{"formula": "Ti3Bi2La2O12", "sg": "Fmm2, orthorhombic", "xc": "r2SCAN meta-GGA", "a-axis hole effective mass [m_0]": 1.6, "hole effective mass along c [m_0]": 1.7}
{"formula": "SnGa3Au4Ba2", "sg": "P-4m2, tetragonal", "xc": "r2SCAN meta-GGA", "avg. Bader charge (Ba) [e]": 1.32, "avg. Bader charge (Au) [e]": -0.98, "avg. Bader charge (Ga) [e]": 0.33, "avg. Bader charge (Sn) [e]": 0.29}
{"formula": "Y2MgCBi", "sg": "P4/mmm, tetragonal", "xc": "r2SCAN meta-GGA", "K0 [GPa]": 81}
{"formula": "NiCoAs", "sg": "Amm2, orthorhombic", "xc": "r2SCAN meta-GGA", "d ln μ/d ln V of the magnetic moment μ": 2.79, "bulk modulus −V(∂P/∂V) [GPa]": 151}
{"formula": "IrFeHf", "sg": "Imma, orthorhombic", "xc": "r2SCAN meta-GGA", "Im ε_inter at ħω = 0.5 eV": 41, "Im ε_inter at ħω = 0.75 eV": 33, "Im ε_inter at ħω = 1 eV": 34, "Im ε_inter at ħω = 1.25 eV": 31, "Im ε_inter at ħω = 1.5 eV": 33, "Im ε_inter at ħω = 2 eV": 29}
{"formula": "Rb2K6Hg3O", "sg": "C2/m", "xc": "r2SCAN meta-GGA", "size of the O NMR quadrupolar coupling CQ [MHz]": 0.086, "highest O NQR frequency [MHz]": 0.024}
{"formula": "Au2PtSr3", "sg": "Cmmm, orthorhombic", "xc": "r2SCAN meta-GGA", "density of states at the Fermi energy [per eV per atom]": 0.55}
{"formula": "Ni2NbTe2Se", "sg": "P21/m, monoclinic", "xc": "r²SCAN+rVV10", "V/N [Å³/atom]": 21.5}
{"formula": "ZnVO7Se2", "sg": "P21/c, monoclinic", "xc": "HSE06 hybrid DFT", "calculated direct gap Eg^dir [eV]": 3.51}
{"formula": "Sn5Zn2Ca5", "sg": "Immm, orthorhombic", "xc": "r2SCAN meta-GGA", "NN Zn–Sn separation [angstrom]": 2.75, "first-neighbor distance r(Sn–Sn) [angstrom]": 3.05, "NN Ca–Sn separation [angstrom]": 3.06}
{"formula": "Al7Ca2", "sg": "R-3m, rhombohedral", "xc": "r2SCAN meta-GGA", "bulk resistivity times mean free path along the axis where the product is largest [×10⁻¹⁶ Ω m²]": 19.6}
{"formula": "ZnCuLaGe2", "sg": "I-4m2, tetragonal", "xc": "r2SCAN meta-GGA", "Vzz at the La nucleus [×10²¹ V/m²]": 3.92, "ηQ(La)": 0.00, "size of the La NMR quadrupolar coupling CQ [MHz]": 19.5, "highest La NQR frequency [MHz]": 4.19, "Vzz at the Cu nucleus [×10²¹ V/m²]": -1.66, "ηQ(Cu)": 0.00}
{"formula": "C9H27Ge4", "sg": "R-3", "xc": "r²SCAN+rVV10", "energy above the ground-state hull [meV/atom]": 75, "E_coh per atom [eV/atom]": 3.86, "density [g/cm^3]": 1.80}
{"formula": "InBiCaBr6", "sg": "P-31c, trigonal", "xc": "HSE06 hybrid DFT", "calculated direct gap Eg^dir [eV]": 3.11, "calculated Eg^SOC [eV]": 1.98, "calculated minimum direct band gap with spin-orbit coupling [eV]": 1.98}
{"formula": "Mn3Sr2Sb2O2", "sg": "I4/mmm, tetragonal", "xc": "r2SCAN meta-GGA", "magnetization M [μB/atom]": 0.00}
{"formula": "Y4CuIn", "sg": "P21/m", "xc": "r2SCAN meta-GGA", "abs. cross section per particle volume (small sphere in water, 400–700 nm) [μm²/μm³]": 22, "abs. cross section per particle volume (small sphere in water, 700–1350 nm) [μm²/μm³]": 5.9}
{"formula": "AlFe2Ca", "sg": "Pmma, orthorhombic", "xc": "r2SCAN meta-GGA", "CIELAB lightness L*": 78, "CIE a*": 1, "CIELAB b* (+ yellow, − blue)": 4, "C*ab": 5}
{"formula": "SnPbK2Sb2", "sg": "P3m1, trigonal", "xc": "r²SCAN+rVV10", "formation energy from the elements [eV/atom]": -0.33}
{"formula": "GaZnCa2", "sg": "Fm-3m, cubic", "xc": "r2SCAN meta-GGA", "NN Ca–Ga separation [angstrom]": 3.16, "NN Ca–Zn separation [angstrom]": 3.16}
{"formula": "AmTeO5", "sg": "P-1, triclinic", "xc": "HSE06 hybrid DFT", "calculated direct gap Eg^dir [eV]": 2.44}
{"formula": "FeBiBa2O6", "sg": "Fm-3m, cubic", "xc": "r²SCAN+U", "largest local spin moment inside an integration sphere [Bohr magnetons]": 3.93}
{"formula": "GaIn5Ca6", "sg": "Cmmm, orthorhombic", "xc": "r2SCAN meta-GGA", "avg. Bader charge (Ca) [e]": 1.31, "avg. Bader charge (In) [e]": -1.29, "avg. Bader charge (Ga) [e]": -1.38}
{"formula": "TlLiNa2F6", "sg": "P21/c, monoclinic", "xc": "r2SCAN meta-GGA", "size of the Li NMR quadrupolar coupling CQ [MHz]": 0.079, "highest Li NQR frequency [MHz]": 0.040, "Vzz at the Tl nucleus [×10²¹ V/m²]": 6.08, "ηQ(Tl)": 0.51}
{"formula": "LiHgSnI3", "sg": "P21/m", "xc": "r²SCAN+rVV10", "V/N [Å³/atom]": 37.6}
{"formula": "Ga2Rh3Co", "sg": "P4/mmm, tetragonal", "xc": "r2SCAN meta-GGA", "CIELAB lightness L*": 78, "CIE a*": -1, "CIELAB b* (+ yellow, − blue)": -2, "C*ab": 3}
{"formula": "Sc2Zr2N3", "sg": "C2/m", "xc": "r2SCAN meta-GGA", "CIELAB lightness L*": 74, "CIE a*": 4, "CIELAB b* (+ yellow, − blue)": 2, "C*ab": 4}
{"formula": "BaBSe3", "sg": "P21/c, monoclinic", "xc": "r²SCAN+rVV10", "5p orbital population per Ba atom (occupied states)": 6.0, "barycentre of the filled part of the Ba 5p band referenced to the valence band edge Ev [eV]": -12.51, "2p orbital population per B atom (occupied states)": 2.3, "4p orbital population per Se atom (occupied states)": 4.6, "barycentre of the filled part of the Se 4p band referenced to the valence band edge Ev [eV]": -2.28}
{"formula": "CrNaKO4", "sg": "P3m1, trigonal", "xc": "r2SCAN meta-GGA", "conduction-band effective mass [m_0]": 8.50}
{"formula": "Ru3ZrSc2Ge3", "sg": "Amm2, orthorhombic", "xc": "r2SCAN meta-GGA", "3d orbital population per Sc atom (occupied states)": 1.9, "scandium 3d band centre (filled states only, Fermi level at zero) [eV]": -2.25, "4d orbital population per Zr atom (occupied states)": 3.0, "zirconium 4d band centre (filled states only, Fermi level at zero) [eV]": -2.63, "4d orbital population per Ru atom (occupied states)": 7.4, "ruthenium 4d band centre (filled states only, Fermi level at zero) [eV]": -2.46}
{"formula": "Ge4Te9", "sg": "Pca21", "xc": "r²SCAN+rVV10 shifted to the HSE06 gap", "n(0)": 3.22, "high-frequency dielectric constant": 10.4, "refractive index at a wavelength of 589 nm": 3.98, "birefringence in the long-wavelength limit": 0.348, "Δn(589 nm)": 0.745, "direct-transition absorption onset at α = 1 × 10⁴ cm⁻¹ [eV]": 1.35}
{"formula": "SrPd4Ge12", "sg": "Im-3", "xc": "r2SCAN meta-GGA", "Vzz at the Sr nucleus [×10²¹ V/m²]": 0.00, "Vzz at the Pd nucleus [×10²¹ V/m²]": 0.73, "ηQ(Pd)": 0.00, "size of the Pd NMR quadrupolar coupling CQ [MHz]": 11.7, "highest Pd NQR frequency [MHz]": 3.51, "Vzz at the Ge nucleus [×10²¹ V/m²]": 5.10}
{"formula": "HfZrCoCu", "sg": "Amm2", "xc": "r2SCAN meta-GGA", "largest local spin moment inside an integration sphere [Bohr magnetons]": 1.05}